Computed values

crystal, system, method, remark, IR intensity per cell from the dynamic dipole normal to the surface [km/mol]
α-cristobalite SiO2(101) surface with 4.9 single silanol groups per nm², "band of the O-H stretch of OH bonded to Hf (the highest in wavenumber of 3 such; one mode per cell) at the reacting site before the step Hf-O-H* + Zr(NMe2)4 → Hf-O-Zr(NMe2)3* + HNMe2 (earlier: HfCl4 binds at O-H and loses Cl as HCl, then H2O replaces the grafted group's Cl with OH, releasing HCl (three times)), 1.6 nm² cell", r²SCAN+rVV10, not checked against measurements, 100